First-principles data

DFT-r2SCAN run on perovskite thallium manganese fluoride, on the lattice of KMnF3 finished: Poisson's ratio from the Hill-averaged bulk and shear moduli = 0.343, vL (polycrystal) = 4.346 km/s, aggregate shear-wave velocity VS = 2.124 km/s, θD^el = 290.2 K
DFT-PBEsol run on AuScAg2 in Fm-3m finished: N(E) within ~0.2 eV of EF = 0.630 states/eV per atom, Fermi velocity averaged over the Fermi surface = 5.527 10⁵ m/s
DFT-PBE run on Ge2SiN4 in Cc finished: ΔEf = -0.28 eV atom⁻¹
PBE+D3(BJ) run on W2Mo2Se3Te5 in Pm finished: minimum first-shell coordination distance d_min of Mo = 2.519 Å, distance from molybdenum to the furthest atom in its first coordination sphere = 2.834 Å